Computed values

the gas-phase reaction MoO2(iPr-amd)2 + H2 → MoO2H(iPr-amd) + HiPr-amd, iPr-amd: N,N'-diisopropylacetamidinato; transition-state theory on r²SCAN-D4//PBE0-D3(BJ) (remark: not checked against measurements); log10 of the rate per molecule in s⁻¹ under 100 Pa of the co-reactant (200 °C): -10.1; log10 of the rate per molecule in s⁻¹ under 100 Pa of the co-reactant (300 °C): -7.8; log10 of the rate per molecule in s⁻¹ under 100 Pa of the co-reactant (400 °C): -6.1
a-InGaZnO (In:Ga:Zn = 5:1:3), O atom (bonded to 2 In and 2 Zn at 2.02 to 2.21 Å), defect-free quenched configuration #3; LAK on r²SCAN geometries (remark: such values missed their lab check; a learned potential made the glass; the sign means little, as η is near 1); quadrupole coupling C_Q of ¹⁷O: -2.13 MHz
amorphous In-Ga oxide (In:Ga = 3:1), In atom (bonded to 4 O; 3.46 Å from the defect) at an O vacancy (charge +2; the missing O was bonded to 2 In and 1 Ga; nearest metals In at 2.1 Å, Ga at 2.4 Å, In at 2.8 Å, In at 3.1 Å and In at 3.5 Å); r2SCAN (remark: not checked against measurements; a learned potential made the glass; includes a lasting rearrangement of the glass; without the cell's charged background, about 0.2 eV higher per unit of positive charge; with the core hole its sign may differ); initial-state In 1s binding-energy shift (relative to its element's mean in the defect-free film): 0.02 eV; initial-state In 1s binding-energy shift (relative to the same atom without the defect): -0.23 eV
one HF molecule on free-standing single-layer graphene with one N-substituted nanopore (six C atoms of one ring removed, 6 edge C → N); rev-vdW-DF2 on r²SCAN+rVV10 geometries (remark: r2SCAN+rVV10 missed its lab check on the few such cases measured; partly strain, at r2SCAN+rVV10's lattice constant; only a gas that has settled in a well meets a barrier); energy relative to the free gas (at the transition state for passing through): -0.091 eV
gaseous RhCl(PF3), name: chloro(trifluorophosphine)rhodium; ωB97M-V//ωB97X-D3(BJ) (remark: a ground state's spin is unsure); change in the cation's energy on relaxing from the neutral's geometry: -1.15 eV; change in the anion's energy on relaxing from the neutral's geometry: -0.34 eV
TiAl3 [I4/mmm], randomly distributed Ti_Al substitutional defects, DO22 structure, 6.2 defects/100 lattice sites = 8% of Al positions; r²SCAN on PBEsol geometries; density of states at the Fermi level: 0.53 states/(eV atom)
non-crystalline InGaZnO4 formed by cooling at 3 kelvin per picosecond, O atom (bonded to 1 In and 2 Zn; 3.59 Å from the defect) at an O vacancy holding one H (charge +1; as H on metal; the missing O was bonded to 1 In, 1 Ga and 2 Zn; nearest metals Zn at 1.8 Å, In at 2.2 Å, Zn at 2.3 Å, Zn at 3.0 Å and Ga at 3.1 Å); r2SCAN (remark: such values missed their lab check; a learned potential made the glass); quadrupole coupling C_Q of ¹⁷O: 3.30 MHz; field-gradient asymmetry η: 0.18
an adatom of Mo on free-standing monolayer 2H-MoTe2; r²SCAN+rVV10 (remark: the same atoms are lower as another defect; such values missed their lab check); transition level above valence band (+1/0): 0.57 eV; transition level below conduction band (+1/0): 0.60 eV; transition level relative to the vacuum level (+1/0): -4.51 eV; transition level above valence band (0/-1): 1.42 eV; transition level below conduction band (0/-1): -0.24 eV; transition level relative to the vacuum level (0/-1): -3.66 eV